CaAl<sub>2</sub>O<sub>4</sub> (P2<sub>1</sub>/m, No. 11), cadmium substitutional on calcium, 1-in-4 replacement by DFT-r2SCAN -> substitutional energy 4.45 eV
TaNbW<sub>4</sub> (P-3m1, No. 164), titanium substitutional on tantalum, 1-in-6 replacement by DFT-HSE06 -> mean density of states in a window of roughly ±0.4 eV centred on E<sub>F</sub> 0.463 states/eV per atom
Ca<sub>2</sub>PtNi<sub>3</sub> (R-3m, No. 166), strontium substitutional on calcium, 1-in-8 replacement by r²SCAN+SOC (remark: doubtful: it includes the strain energy of another functional's geometry) -> substitutional energy 0.65 eV
Pt<sub>7</sub>Ag<sub>6</sub> (R-3m, No. 166), (10-11) slab, 13.5 Å thick by DFT-r2SCAN -> E<sub>surf</sub> 1.41 J m-2
MoRu<sub>2</sub> (P6<sub>3</sub>/mmc, No. 194), (0001) slab, 6.5 Å thick by DFT-r2SCAN -> workfunction 4.50 eV
Pb<sub>2</sub>Sn<sub>2</sub>S<sub>2</sub>TeSe (C2/m, No. 12) by DFT-r2SCAN (remark: doubtful: the cell and its end members may not have kept one structure) -> energy of mixing ΔE<sub>mix</sub> (reference states: PbSnSSe and PbSnSTe, both in space group R-3m) 7.248 meV atom⁻¹
Hf<sub>2</sub>PtGe<sub>2</sub> (C2/m, No. 12), iron substitutional on platinum, Fe doping level: 25% by DFT-r2SCAN -> mean density of states in a window of roughly ±0.4 eV centred on E<sub>F</sub> 0.425 states/eV per atom
V<sub>3</sub>W (Fm-3m, No. 225) by LDA+SOC -> volume 13.2 Å³ per atom
Ca<sub>2</sub>Ni<sub>2</sub>Ga<sub>3</sub> (C2/m, No. 12) by MACE-MPA-0 (machine-learned potential) -> G<sub>H</sub> 33.87 GPa, Hill Young's modulus E<sub>H</sub> 84.83 GPa, VRH Poisson's ratio 0.252, polycrystalline P-wave velocity 4.436 km s⁻¹, transverse sound velocity v<sub>t</sub> of the polycrystalline aggregate 2.554 km s⁻¹, θ<sub>D</sub> from the mean sound velocity 318.8 K
Hf<sub>2</sub>TiIrO<sub>8</sub> (Cmm2, No. 35), (010) slab, 10.1 Å thick by DFT-r2SCAN -> average nearest-neighbour interatomic distance 1.946 Å, geometric slab thickness excluding atomic radii 9.359 Å, shortest interatomic distance d<sub>min</sub> 1.806 Å
CuSbS (Pnma, No. 62), niobium substitutional on antimony, 1-in-8 replacement by rMS-RPBEl (remark: doubtful: the moment doesn't fit the electron count, so bands are partly filled on this k-mesh) -> calculated E<sub>gap</sub> (HOMO-LUMO) 0.000 eV
Ba<sub>2</sub>Cu<sub>2</sub>HfS<sub>5</sub> (C2/m, No. 12), (010) slab, 7.8 Å thick by DFT-r2SCAN -> average nearest-neighbour interatomic distance 2.450 Å, geometric slab thickness excluding atomic radii 6.939 Å, shortest interatomic distance d<sub>min</sub> 2.214 Å
Bi<sub>2</sub>SeO<sub>6</sub> (Ccce, No. 68), (110) slab, 8.0 Å thick by DFT-HSE06 -> average nearest-neighbour interatomic distance 1.873 Å, geometric slab thickness excluding atomic radii 7.713 Å, shortest interatomic distance d<sub>min</sub> 1.613 Å
In<sub>4</sub>BSb<sub>5</sub> (Cm, No. 8), gallium substitutional on indium (site 1 of 2), 1-in-12 replacement by DFT (LDA) -> mean density of states in a window of roughly ±0.4 eV centred on E<sub>F</sub> 0.077 states/eV per atom
Pd<sub>4</sub>Ga<sub>3</sub>Ge (R3, No. 146), neutral palladium vacancy defect (next to 5 Ga, 2 Ge and 6 Pd), 32-atom host supercell by DFT-r2SCAN -> mean radial displacement of the defect's first coordination shell (positive outward) -0.055 Å, greatest distance moved by any host atom 0.147 Å
MgAg<sub>2</sub>GeS<sub>4</sub> (I-4, No. 82), (100) slab, 11.3 Å thick by DFT (LDA) (remark: doubtful: it includes the strain energy of another functional's geometry) -> E<sub>surf</sub> 0.68 J m-2
IrAuSn<sub>4</sub> (P4/mmm, No. 123), (101) slab, 11.3 Å thick by PET-OMat-S (machine-learned potential) -> E<sub>surf</sub> 0.44 J m-2
HfZr2TiSi8 (Amm2) by PET-OMAD-S (machine-learned potential) -> G<sub>H</sub> 93.21 GPa, Hill Young's modulus E<sub>H</sub> 225.5 GPa, VRH Poisson's ratio 0.210
YZr<sub>2</sub>N<sub>3</sub> (I4/mmm, No. 139), (001) slab, 13.9 Å thick by optB86b-vdW -> calculated band gap E<sub>g</sub> 0.00 eV
Ca<sub>2</sub>Au<sub>2</sub>PSb (P3m1, No. 156), (11-20) slab, 8.9 Å thick by HSE12s -> calculated E<sub>g</sub>^dir 1.166 eV
BaMnS<sub>2</sub>O<sub>8</sub> (R-3, No. 148), neutral manganese interstitial, 36-atom supercell, referenced to the pure elements by DFT-HSE06 (remark: doubtful: two programs disagree under PBEsol) -> defect formation enthalpy ΔH<sub>f</sub> 2.76 eV
IrPd<sub>8</sub> (I4/mmm, No. 139) by SevenNet-0 (machine-learned potential) -> elastic tensor component C<sub>44</sub> 76.37 GPa, VRH Poisson's ratio 0.374, polycrystalline P-wave velocity 4.323 km s⁻¹, transverse sound velocity v<sub>t</sub> of the polycrystalline aggregate 1.942 km s⁻¹, θ<sub>D</sub> from the mean sound velocity 262.2 K
Sc<sub>5</sub>Pd<sub>4</sub>Au (P4/mmm, No. 123), (101) slab, 12.8 Å thick by DFT-PBEsol -> mean density of states in a window of roughly ±0.2 eV centred on E<sub>F</sub> 0.744 states/eV per atom
La<sub>3</sub>Ir (Pnma, No. 62) by DFT-PBEsol -> enthalpy of formation -0.43 eV/atom
TaNi14Zn (P4/mmm), neutral Ta-on-Ni antisite (site 2 of 5), 32-atom cell by DFT-r2SCAN (remark: doubtful) -> net spin magnetization integrated over the cell 10.02 μ_B
InBiS2 (Cm) by rVV10 -> bulk elastic modulus 35 GPa
Pd2Te2SeS, Cl substituting for Se in a sheet, 1 in 4 by DFT (LDA) (remark: doubtful) -> workfunction 6.20 eV
Cu<sub>2</sub>NiZnTe<sub>4</sub> (I-42m, No. 121), phosphorus substitutional on tellurium, 1-in-16 replacement by DFT-PBEsol -> substitutional energy 0.52 eV
FrMnBr3 (P63/mmc) by DD-r²SCANH (remark: not the ground state) -> calculated max. energy gap near E<sub>F</sub> 5.614 eV, calculated E<sub>gap</sub> (HOMO-LUMO) 5.614 eV, highest spin moment of any atom 4.602 μ_B
VPt<sub>6</sub>Pd (P4/mmm, No. 123) by DFT-HSE06 -> calculated band gap E<sub>g</sub> 0.00 eV
GeSi7 (Pmn21), P substituting for Ge, 1 in 4 by AM05 (remark: doubtful: it includes the strain energy of another functional's geometry) -> substitutional energy 0.15 eV
Zr<sub>6</sub>MnSn<sub>2</sub> (P-62m, No. 189), neutral zirconium on the tin site, 27-atom host supercell by DFT-r2SCAN -> mean radial displacement of the defect's first coordination shell (positive outward) 0.004 Å, greatest distance moved by any host atom 0.153 Å